* lithium tin selenide Li₂SnSe₃ in R3̄, no. 148: r2SCAN+rVV10 computed band gap Eg 1.13 eV